[LDA] 5-layer-thick WS2 nanosheet stacked in the order AbA, BaB, AbA, BaB, AbA, stacking sequence read from the bottom up, capital letters denote anions (remark: not checked against measurements): calculated band gap Eg = 0.9 eV
[PBE0-D3(BJ)//ωB97X-D3(BJ)] the gas-phase ion-pair formation e⁻ + CdO → Cd⁺ + O⁻ + e⁻ (remark: not checked against measurements; the neutral has a lower form): reaction threshold energy from thermochemistry at 0 K = 8.24 eV
[binary-encounter-Bethe (BEB) theory on Hartree-Fock orbitals with an ωB97M-V threshold] gaseous AuO, name: gold monoxide (remark: not checked against measurements; Hartree-Fock's electronic state may differ from DFT's): total electron impact ionisation cross-section at 70 eV = 7.03 Å², total electron impact ionisation cross-section at 100 eV = 7.08 Å², total electron impact ionisation cross-section at 200 eV = 6.02 Å², total electron impact ionisation cross-section at 500 eV = 3.76 Å², total electron impact ionisation cross-section at 1000 eV = 2.34 Å²
[HSE06] Ru replacing one Pd atom in isolated 1L pentagonal PdSe2: thermodynamically stable charge state with the Fermi level at mid-gap = 0.00 e, most positive stable charge state = 0.00 e, lower end of the range of stable charges = -1 e
[r²SCAN] titanium-doped ZrO2 in the polar Pca2_1 phase, Ti on 6.25% of cation sites, (111) film with εxx = εyy = -3% in the film plane, one quasirandom Zr30Ti2O64 supercell, monodomain, index 1 for the long axis, index 3 for the polarization direction relative to fluorite (remark: not checked against measurements): C11 = 417 GPa, C22 = 395 GPa, C33 = 368 GPa, C23 = 127 GPa, C13 = 126 GPa, C12 = 172 GPa
[B3LYP-D4/C-PCM] reaction intermediate for cleavage of the Zr–O bond in Zr(OH)2F-OZr(OH)3 (ZrO2 cluster model) by HCl in aqueous solution, 3 further explicit waters, etchant at 1 mol/L, its parts already together, a path on which the metal first binds the new group; at this point: with the bond whole and a new group other than water on the metal: r(Zr–O_leaving) = 2.189 Å, internuclear separation R(Zr–Cl) of the new bond = 2.583 Å, angle between the newly formed bond and the leaving-group bond = 83 deg
[HSE06] polar Pca2₁ ZrO2 with cation-site fractions of 12.5% In and 12.5% Ta, fully relaxed, one Zr24In4Ta4O64 special quasirandom structure (SQS), single-domain, x_1 along the long axis and x_3 along P, with P referenced to fluorite (remark: not checked against measurements): C11 = 256 GPa, C22 = 378 GPa, C33 = 369 GPa, C23 = 121 GPa, C13 = 63 GPa, C12 = 100 GPa
[PBE0-D3(BJ)//ωB97X-D3(BJ)] the gas-phase dissociative electron attachment e⁻ + LuH3 → LuH2 + H⁻ (remark: not checked against measurements): reaction threshold energy from thermochemistry at 0 K = 2.30 eV